With r²SCAN, we obtain for LuAg4Sc3S8 (space group P3m1) an energy of formation of -1.44 eV/atom. With r²SCAN, we obtain for NaPt (space group P-6m2) an energy of formation of -0.23 eV/atom. Calculations on Y2Cu2O2(OH)SeS (space group R3m) with r2SCAN+D4 yield an energy of formation of -2.09 eV/atom. Calculations on RbTaMoO6 (space group Ima2) with r²SCAN yield an energy of formation of -2.59 eV/atom. Calculations on Cs2Ge2SiO7 (space group P-1) with r2SCAN+rVV10 yield an energy of formation of -2.24 eV/atom. Calculations on Y3Ni11 (space group Fm-3m) with r²SCAN yield an energy of formation of -0.22 eV/atom. With HSEsol, we obtain for Ag16In16TeSe16S15 (space group P2) an energy of formation of -0.53 eV/atom. Calculations on Tl2Mg5Te8 (space group I-4m2) with r2SCAN+rVV10 yield an energy of formation of -0.69 eV/atom.